W(110) surface covered by half a monolayer of oxygen on triply coordinated sites in a (2×1) pattern, tetrakis(ethylmethylamido)hafnium adsorbed, 1.13 nm² surface unit cell by rev-vdW-DF2//r2SCAN+rVV10 (remark: not checked against measurements; crowded by its periodic images) -> E_ads of the molecule (negative = bound) -2.17 eV
bare Ru(0001), isopropoxodimethylaluminium adsorbed on a full inhibitor layer of bis(dimethylamino)dimethylsilane (bound by SiMe2(NMe2)2 → SiC6H17N2* + ½ H2; 1.9 per nm²), less one molecule per cell,, 1.57 nm² cell by r2SCAN+rVV10 (remark: not checked against measurements) -> E_ads of the molecule (negative = bound) -2.37 eV
amorphous SiO2 with 4.1×10¹⁴ OH/cm², tetrakis(dimethylamido)hafnium adsorbed on a full inhibitor layer of HCOOH (bound by HCOOH + OH* → CHO2* + H2O; 4.1 per nm²), 1.45 nm² surface unit cell by rev-vdW-DF2//r2SCAN+rVV10 (remark: not checked against measurements; one patch of a glass that a learned potential made; the slab has a lower form) -> E_ads of the molecule (negative = bound) -0.67 eV
amorphous Si3N4 with surface densities of 4.3 NH2 and 4.3 NH per nm², AlCl3 adsorbed, 1.16 nm² surface unit cell by rev-vdW-DF2//r2SCAN+rVV10 (remark: not checked against measurements; one patch of a glass that a learned potential made; the slab has a lower form) -> E_ads of the molecule (negative = bound) -2.34 eV
pristine Mo(110), MoCl5 adsorbed on a full inhibitor layer of ethanol (bound by EtOH → C2H5O* + ½ H2; 5.9 per nm²), less one molecule per cell,, 1.54 nm² surface unit cell by optB88-vdW//r2SCAN+rVV10 (remark: not checked against measurements; the inhibitors move aside, over an unknown barrier; the reference layer relaxed to a lower form) -> E_ads of the molecule (negative = bound) -4.80 eV
Si(100)-(2×1), with one Cl on each dimer atom, (dimethylamino)trimethylsilane adsorbed, 1.18 nm² cell by rev-vdW-DF2//r2SCAN+rVV10 (remark: not checked against measurements) -> E_ads of the molecule (negative = bound) -0.44 eV
bare TiN(100) surface, (1-ethyl-1,4-cyclohexadiene)(ethylbenzene)ruthenium adsorbed on a full inhibitor layer of trimethoxy(propyl)silane (bound by Si(nPr)(OMe)3 → SiC5H13O2* + CH3O*; 1.7 per nm²), less one molecule per cell,, 1.78 nm² surface unit cell by rev-vdW-DF2//r2SCAN+rVV10 (remark: not checked against measurements) -> E_ads of the molecule (negative = bound) -0.94 eV
pristine Cu(111), RuO4 adsorbed on a full inhibitor layer of butylphosphonic acid (bound by BuPO3H2 → PC4H10O3* + ½ H2; 5.4 per nm²), 1.48 nm² surface unit cell by optB88-vdW//r2SCAN+rVV10 (remark: not checked against measurements; the adsorbed precursor is ionized, so this holds only at about one per cell) -> E_ads of the molecule (negative = bound) -0.55 eV
amorphous Al2O3 with 7.2×10¹⁴ OH/cm², MoF6 adsorbed on a full inhibitor layer of butylphosphonic acid (bound by BuPO3H2 + OH* → PC4H10O3* + H2O; 5.4 per nm²), less one molecule per cell,, 1.11 nm² surface unit cell by r2SCAN+rVV10 (remark: not checked against measurements; includes a rearrangement of the surface; one patch of a glass that a learned potential made; the reference layer relaxed to a lower form; the slab has a lower form) -> E_ads of the molecule (negative = bound) -0.97 eV
amorphous HfO2 with 6.7×10¹⁴ OH/cm², MoO2Cl2 adsorbed, 1.19 nm² surface unit cell by r2SCAN+rVV10 (remark: not checked against measurements; one patch of a glass that a learned potential made) -> E_ads of the molecule (negative = bound) -1.92 eV
pristine Pt(111), tricarbonyl(trimethylenemethane)ruthenium adsorbed on a full inhibitor layer of acetylacetone (enol) (bound by Hacac → C5H7O2* + ½ H2; 2.4 per nm²), less one molecule per cell,, 1.67 nm² surface unit cell by rev-vdW-DF2//r2SCAN+rVV10 (remark: not checked against measurements) -> E_ads of the molecule (negative = bound) -2.05 eV
hydroxylated m-ZrO2(-111) with 4.5 bridging OH/nm², tricarbonyl(trimethylenemethane)ruthenium adsorbed on a full inhibitor layer of aniline (bound by aniline + OH* → C6H6N* + H2O; 2.3 per nm²), 1.33 nm² surface unit cell by HSE06-D3(BJ)//r2SCAN+rVV10 (remark: not checked against measurements) -> E_ads of the molecule (negative = bound) -0.90 eV
bare C54-phase TiSi2(001), tetrakis(dimethylamido)hafnium adsorbed on a full inhibitor layer of butanethiol (bound by BuSH → C4H9S* + H*; 5.1 per nm²), less one molecule per cell,, 1.57 nm² surface unit cell by r2SCAN+rVV10 (remark: not checked against measurements; includes a rearrangement of the surface; the slab has a lower form) -> E_ads of the molecule (negative = bound) -0.69 eV
pristine Co(0001), TiCl4 adsorbed, 0.84 nm² surface unit cell by rev-vdW-DF2//r2SCAN+rVV10 (remark: this method missed its lab check on desorption) -> E_ads of the molecule (negative = bound) -2.35 eV
AlN(0001) with three NH2 and one NH3 per four surface Al atoms, dichlorobis(cyclopentadienyl)hafnium adsorbed, 1.00 nm² surface unit cell by rev-vdW-DF2//r2SCAN+rVV10 (remark: not checked against measurements; the polar slab has an unscreened field) -> E_ads of the molecule (negative = bound) -0.64 eV
amorphous Ta2O5 with 4.7×10¹⁴ OH/cm², tetrakis(dimethylamido)hafnium adsorbed on a full inhibitor layer of acetic acid (bound by AcOH + OH* → C2H3O2* + H2O; 3.9 per nm²), less one molecule per cell,, 1.27 nm² surface unit cell by rev-vdW-DF2//r2SCAN+rVV10 (remark: not checked against measurements; one patch of a glass that a learned potential made; the slab has a lower form) -> E_ads of the molecule (negative = bound) -1.24 eV
Cu2O(100) with 5.6 bridging OH per nm² (a model of copper's native oxide), MoCl5 adsorbed on a full inhibitor layer of acetylacetone (enol) (bound by Hacac + OH* → C5H7O2* + H2O; 2.8 per nm²), less one molecule per cell,, 1.43 nm² cell by r2SCAN+rVV10 (remark: not checked against measurements) -> E_ads of the molecule (negative = bound) -2.72 eV
amorphous TiO2 with 4.1×10¹⁴ OH/cm², tricarbonyl(trimethylenemethane)ruthenium adsorbed on a full inhibitor layer of aniline (bound by aniline + OH* → C6H6N* + H2O; 2.7 per nm²), 1.46 nm² surface unit cell by optB88-vdW//r2SCAN+rVV10 (remark: not checked against measurements; one patch of a glass that a learned potential made) -> E_ads of the molecule (negative = bound) -1.09 eV